Computed values

At the PBEsol level, the Al_Pb defect in PbCaF4 (No. 166) (-1% biaxial strain in the (0001) plane (cubic {111}), 1 in 4 substituted) shows an average nearest-neighbor distance at the 8-coordinate dopant site of 2.198 angstrom and a relative change in volume per atom of -0.120 %.
At the PBE level, Cd substituting for Ag in Heusler LiAg2Sn (Fm-3m) (25% Cd) shows an average nearest-neighbor distance at the 8-coordinate dopant site of 2.994 angstrom and a relative change in volume per atom of 4.816 %.
According to r2SCAN, the Zr_Li defect in body-centered cubic Li (sublattice concentration 1/54) has an average nearest-neighbor distance at the 8-coordinate dopant site of 3.048 angstrom and a relative change in volume per atom of -0.892 %.
According to PBE, the Zn_Tl defect in PdTl2Cl4 (No. 123) (sublattice concentration 1/8) has an average nearest-neighbor distance at the 8-coordinate dopant site of 2.884 angstrom and a relative change in volume per atom of 0.079 %.